gas-phase reaction Mo(NtBu)2(NMe2)2 + H2O → Mo(NtBu)2(NMe2)(OH) + HNMe2 by PBE0-D3(BJ) (remark: not checked against measurements) → reaction enthalpy at 298 K -13.3 kJ/mol, reaction entropy at 298 K and 1 bar 26 J/(mol K)